First-principles data

According to r²SCAN+U+rVV10, Co2(SeO3)Cl2 (P21/m) has a mean Bader charge (Co) of 1.37 e, a mean Bader charge (Se) of 2.11 e, a mean Bader charge (Cl) of -0.66 e and a mean Bader charge (O) of -1.18 e.
According to r2SCAN, AlFeHf₄ (P4/mcc) has a states at the Fermi level per eV per atom of its element (Hf 5d) of 0.75, a states at the Fermi level per eV per atom of its element (Fe 3d) of 0.52 and a states at the Fermi level per eV per atom of its element (Al 3p) of 0.36.